Simulation summary

Task: estimate the rev-vdW-DF2 result for C2H4(ads) → 2 CH2(ads) on Mo(321).
Answer: carbon–carbon distance in the transition structure (bond being broken) 2.66 Å, absolute value of the transition-state imaginary frequency, frozen slab 106 1/cm, Q_ads^TS (Bader, net) -1.39 e and ZPE correction to E_a,fwd -0.14 eV